DFT results

1. gaseous YF2, name: yttrium difluoride: ωB97X-D3(BJ) Y-F distance (center to ligand) 1.978 Å, F-Y-F angle 117 degrees
2. gaseous YFCl2⁺, doublet, cation of: dichlorofluoroyttrium: ωB97X-D3(BJ) Y-F distance 1.915 Å, Y-Cl distance (center to ligand) 2.505 Å, Cl-Y-Cl angle 64 degrees, Cl-Y-F angle 116 degrees